amorphous As2Se3, reaction As-As + HCl → As-Cl + H-As of one molecule with one As-As bond, at one 2.52 Å bond picked as typical, with the attacked As bonded to 2 Se and 1 As, and the leaving As to 2 Se and 1 As at angles of 93° and 106° to the bond, at the transition state by r2SCAN+rVV10 (remark: a learned potential made the glass; other bonds change too; the highest of 4 saddles) → distance d between the As at the site of attack and the leaving As 2.50 Å, As(attacked)–Cl(molecule) distance 2.90 Å, d(Cl_molecule–H_transferred) 2.73 Å, internuclear distance r from the migrating H to the leaving-group As 1.64 Å